First-principles data

crystal; space group; system; theory; mean outward shift of the defect site's first shell of neighbours [Å]; largest shift of a host atom [Å]
chalcopyrite CuInSe2; -; neutral Cu_In defect, simulation box of 32 atoms; DFT (PBEsol); -0.194; 0.200
ordered Mg0.5Hg0.5S; P-4m2; neutral V_S defect, simulation box of 32 atoms; DFT (PBE); -0.172; 0.739
Pt3Se4S2; R3; neutral V_S defect (site 2 of 2), simulation box of 36 atoms; PBE+D3(BJ); 0.002; 0.082
In2AlAs2Sb; P3m1; neutral V_In defect (next to 4 As), simulation box of 24 atoms; DFT (PBEsol); -0.334; 0.378
Cu2ZnSiSe4; I-4; neutral Zn_Cu defect (site 2 of 2), simulation box of 32 atoms; DFT (PBEsol); 0.059; 0.068
beryllium zinc oxide (Be5ZnO6); Cm; neutral V_Be defect (site 5 of 5), simulation box of 36 atoms; DFT-LDA; 0.244; 0.254
defect chalcopyrite ZnGa2Te4; -; neutral V_Ga defect (site 1 of 2), simulation box of 35 atoms; DFT (PBE); -0.196; 0.216
YRu2Si2; I4/mmm; neutral Si vacancy, 25-atom cell; r2SCAN meta-GGA; -0.075; 0.091